With r2SCAN+D3(BJ)-ATM, we obtain for an Al substitutional on In in trigonal In2Ti8C3N3 (space group P-3m1, #164) (12.5% Al-doped) a D(E) averaged from about 0.4 eV below to about 0.4 eV above E_F of 0.324 states/eV per atom. With PBEsol, we obtain for Sc3BiN (space group R-3m) a volume of 18 Å³ per atom.